When ordered In0.5GaAl0.5O3 in Cm is calculated with HSE06@PBE, the computed band gap is 3.80 eV. We ran GW (G0W0 from PBE) on rock salt aluminium nitride ((110) biaxial strain, ε = -1.5%) and found that its computed band gap is 5.96 eV. Measurements on unstrained AlN (wurtzite, P63mc) find a band gap of 6.02 eV (298 K). We ran HSEsol on Nb2WVO8 in Cmm2 ((001) biaxial strain, ε = -1.5%) and found that its computed band gap is 0.00 eV. We ran HSE06@PBE on ordered KTa0.5Nb0.5O3 in P4/mmm and found that its computed band gap is 3.66 eV. In experiments on KTa0.5Nb0.5O3 (alloy), the band gap is 3.6 eV. When a nanosheet of MoSeTe is calculated with HSE06 hybrid DFT, the computed band gap is 1.92 eV. When La2NiSnO6 in Fm-3m (under an applied pressure of 10 GPa) is calculated with HSE06 hybrid DFT, the computed band gap is 2.60 eV. We ran DFT (PBE) on ordered NaCl0.75Br0.25 in I4/mmm ((100) biaxial strain, ε = +0.75%) and found that its computed band gap is 4.66 eV. When HfZrN in Pm is calculated with DFT (PBEsol), the computed band gap is 0.00 eV.